MnPd3PtZn3 in Pmmm | PBEsol | energy of mixing from MnPd4Zn3 and MnPt4Zn3 in the Pmmm structure -14.14 meV/atom | Poisson's ratio (Hill average) 0.329 | longitudinal speed of sound in a polycrystal 4.783 km/s | transverse speed of sound in a polycrystal 2.413 km/s | elastic Debye temperature 335.0 K